First-principles data

Q: What does LDA give for NbMoRuCo (Pmmm, #47) (under biaxial strain of +1% in the (100) plane)?
A: The N(E) within ~0.2 eV of EF is 1.022 states/eV per atom, the mean magnitude of the group velocity on the Fermi surface is 4.616 10⁵ m/s, the strain energy per atom is 2.386 meV/atom and the avg. in-plane stress (+ = tension) is 2.851 GPa.

Task: estimate the PBE result for WHfS2Se2 (P-6m2, #187) (same cell size and shape as WMoS2Se2).
Answer: N(E) within ~0.2 eV of EF 0.321 states/eV per atom